Calculated properties

| crystal | symmetry | case | method | remark | result |
|---|---|---|---|---|---|
| NiAu3 | C2/m | - | LDA | doubtful: the average over energy may be far from the value at the Fermi level itself, and can even change the other way | mean density of states in a window of roughly ±0.4 eV centred on EF 0.689 states/eV per atom |
| MgScSe2I | I-4m2 | Zr-for-Sc substitution, 1 of 5 replaced | SCAN | - | net spin magnetization integrated over the cell 1 Bohr magnetons; maximum local spin moment 0.602 Bohr magnetons |
| ordered Ge2Sn0.5Si0.5N4 | P1 | - | HSE06@PBE | - | calculated energy band gap 2.70 eV |
| Si5C3Ge2 | Cm | Al-for-Si substitution (site 2 of 5), 1 of 15 replaced | PW91 | - | mean density of states in a window of roughly ±0.4 eV centred on EF 0.174 states/eV per atom |
| In2GaSb3 | Imm2 | (100) surface, 4.5 Å film | AM05 | doubtful: it includes the strain energy of another functional's geometry | E_surf 0.36 J m⁻² |
| low cristobalite (SiO2) | - | B-for-Si substitution, 12.5% B doping | PBEsol | - | unit-cell parameter a 4.935 Å; cell length c 6.784 Å; average nearest-neighbor distance at the 4-coordinate dopant site 1.456 Å; lattice volume change on a per-atom basis -5.973 % |
| Fe6Sn2GeSi3 | P-6m2 | - | LDA | - | mean density of states in a window of roughly ±0.4 eV centred on EF 0.922 states/eV per atom; spin polarization P close to the Fermi level -58.53 %; maximum local spin moment 1.161 Bohr magnetons |
| NaBiS2 | R-3m | - | LDA | - | mean atomic volume 22.8 Å^3/atom |